DFT (LDA) predicts that neutral interstitial hydrogen (H(i)) in GeSi2 (I4_1/amd, No. 141) (30 atoms/cell) has a computed maximum bandgap in the neighbourhood of the Fermi energy of 0.298 eV and a computed HOMO-LUMO gap of 0.000 eV. DFT (r2SCAN) predicts that a neutral Sc vacancy in YSc4 (C2/m) (30-atom cell) has a mean density of states in a window of roughly ±0.4 eV centred on EF of 1.726 states/eV per atom. DFT (r2SCAN) gives Ba2TiSnO6 (P4/mmm, No. 123) an enthalpy of formation of -2.98 eV per atom. DFT (PBEsol) gives the (110) surface of Co4Ni (I4/m) (3.9 Å film) a total magnetic moment per atom of 1.59 μB per atom.